DFT results

With r2SCAN+rVV10, we obtain for a (010)-oriented surface of orthorhombic boron monoxide (BO) [No. 58] a surface energy of 0.28 J/m2.
With DFT (r2SCAN), we obtain for the (105) surface of NiPd2 [I4/mmm] a surface energy of 1.65 J/m2.
Calculations on the (110) surface of AlPO4 [P21] with DFT (r2SCAN) yield a surface energy of 0.68 J/m2.
Calculations on the (100) surface of forsterite (Mg2SiO4) [Pnma] with DFT (r2SCAN) yield a surface energy of 1.20 J/m2.
With DFT (r2SCAN), we obtain for trigonal V₂Cr₂GaAl (112̄2) [No. 156] a surface energy of 2.25 J/m2.
With DFT (r2SCAN), we obtain for monoclinic Ta₅Ni₆Sn₆ (110) [No. 8] (without spin polarization) a surface energy of 1.89 J/m2.
With DFT (r2SCAN), we obtain for monoclinic Li₂Hf₂IrPtAlSn (010) [No. 9] a surface energy of 1.79 J/m2.
With r2SCAN+rVV10, we obtain for tetragonal Tl₉BiTe₆ (301) [No. 87] a surface energy of 0.38 J/m2.
Calculations on rutile-type ruthenium dioxide (210) with DFT (r2SCAN) yield a surface energy of 1.60 J/m2.
With r2SCAN+rVV10, we obtain for the (001) surface of BeCdSn2As4 [I-42m] a surface energy of 0.87 J/m2.
With DFT (r2SCAN), we obtain for mullite-type Bi₂Fe₄O₉ (010) a surface energy of 0.81 J/m2.
Calculations on tetragonal TiW₄Si₃ (110) [No. 140] with DFT (r2SCAN) yield a surface energy of 2.36 J/m2.
With DFT (r2SCAN), we obtain for the (100) surface of AcNiSb [F-43m] (no spin) a surface energy of 0.69 J/m2.
Calculations on the (0001) surface of TiNb4Te2S6 [P63/mmc] (another cut) with DFT (r2SCAN) yield a surface energy of 0.72 J/m2.
Calculations on triclinic Co₃NiAlSi₃ (102) [No. 1] (without spin polarization) with DFT (r2SCAN) yield a surface energy of 2.17 J/m2.
With r2SCAN+rVV10, we obtain for the (100) surface of Zn2GaAlSb2Se2 [P21] a surface energy of 0.39 J/m2.
Calculations on cubic V₂SiO₄ (111) [No. 227] with DFT (r2SCAN) yield a surface energy of 2.10 J/m2.
With r2SCAN+rVV10, we obtain for the (100) surface of MnAlO3(OH) [Pm] (remark: may be polar) a surface energy of 1.41 J/m2.
With DFT (r2SCAN), we obtain for tetragonal Bi₂NiO₆ (110) [No. 136] a surface energy of 0.81 J/m2.
Calculations on hexagonal Hf₆WSb₂ (101̄0) [No. 189] with DFT (r2SCAN) yield a surface energy of 1.40 J/m2.
Calculations on tetragonal Fe₂MnGe (100) [No. 123] with DFT (r2SCAN) yield a surface energy of 1.93 J/m2.
With r2SCAN+rVV10, we obtain for hexagonal Hg₃AsSe₄I (101̄0) [No. 186] a surface energy of 0.53 J/m2.
With DFT (r2SCAN), we obtain for the (10-10) surface of Sc2Au4ZnAl [P-3m1] a surface energy of 1.46 J/m2.
Calculations on the (10-11) surface of Re2FeB [P63/mmc] with DFT (r2SCAN) yield a surface energy of 2.18 J/m2.
With DFT (r2SCAN), we obtain for tetragonal NaMn₄N₄ (120) [No. 87] a surface energy of 1.13 J/m2.
With DFT (PBEsol), we obtain for orthorhombic CrTi₂N₃ (130) [No. 71] a surface energy of 1.46 J/m2.
With r2SCAN+U, we obtain for orthorhombic Fe₂O(O₂)₂ (130) [No. 44] (remark: may be polar) a surface energy of 0.02 J/m2.
Calculations on orthorhombic Mo₂MnB₄ (110) [No. 71] with DFT (r2SCAN) yield a surface energy of 2.23 J/m2.
With DFT (r2SCAN), we obtain for A15 Nb₃In (210) a surface energy of 1.95 J/m2.
Calculations on the (110) surface of NbMoMn4InSn [P4/mmm] with DFT (r2SCAN) yield a surface energy of 1.54 J/m2.
With DFT (r2SCAN), we obtain for tetragonal WSi (103) [No. 129] a surface energy of 2.76 J/m2.
With DFT (r2SCAN), we obtain for monoclinic Al₂GeO₅ (101̄) [No. 15] a surface energy of 1.48 J/m2.